Calculated properties

compound & system & method & remark & removal energy (at the easiest site found, with any ligands taken from the surface) [eV] \\
\hline
NiSi(010) (Pnma, b < a and b < c) with 10.6 I atoms per nm² adsorbed on the clean surface & removal of one surface atom as SiI4(g), simulation cell with a 1.13 nm² cross-section parallel to the surface & r²SCAN+rVV10 & not checked against measurements; a rebuilt layer, which a real surface needn't reach; an upper bound; the starting surface has a lower form & 1.41 \\
amorphous HfO2 with 15.1 HF nm⁻² adsorbed on the clean surface & removal of one surface atom as H2O(g), simulation cell with a 1.20 nm² cross-section parallel to the surface & r²SCAN+rVV10 & not checked against measurements; a rebuilt layer, which a real surface needn't reach; an upper bound; one patch of a glass that a learned potential made & 0.90 \\
β-Si3N4(10-10) (bare starting surface) after loss of 3.0 N/nm² and uptake of 3 Cl per N lost & removal of one surface atom as SiCl4(g), simulation cell with a 1.32 nm² cross-section parallel to the surface & r²SCAN+rVV10 & not checked against measurements; a rebuilt layer, which a real surface needn't reach; an upper bound; this coverage is unstable against its neighbours, or a lower structure was missed & 5.68 \\
initially bare wurtzite ZnO(10-10) slab with 8.9 adsorbed HF per nm² & removal of one surface atom as H2O(g), simulation cell with a 1.34 nm² cross-section parallel to the surface & HSE06//r²SCAN+rVV10 & not checked against measurements; a rebuilt layer, which a real surface needn't reach; an upper bound & 0.72 \\